First-principles data

According to hybrid DFT (HSE06), an oxygen–indium divacancy (V$_{\mathrm{O}}$–V$_{\mathrm{In}}$) in IGZO (InGaZnO$_4$) in P2/m, No. 10 (Ga and Zn ordered in rows, charge 0, spin 1/2, on the In site with 6 O at a mean 2.19 Å and the O site with 3 In and 1 Zn at a mean 2.12 Å, about Cs symmetry, nucleus: Zn with 5 O at 1.97 to 2.20 Å, 2.02 Å from the atom with the most spin) (remark: the isotropic part lacks core polarization) has an isotropic ⁶⁷Zn hyperfine coupling a of -17.5 MHz and an axial ⁶⁷Zn hyperfine coupling b (A∥ = a + 2b) of 1.99 MHz.

At the DD-PBE0 on HSE06 geometries level, a C substitutional on O in wurtzite zinc oxide in P6$_3$mc, No. 186 (charge 0, spin 1, about C1 symmetry, nucleus: Zn with 3 O at 1.95 to 1.99 Å and 1 C at 2.04 Å, 2.04 Å from the atom with the most spin) (remark: the isotropic part lacks core polarization) shows an isotropic ⁶⁷Zn hyperfine coupling a of 30.5 MHz and an axial ⁶⁷Zn hyperfine coupling b (A∥ = a + 2b) of 5.89 MHz.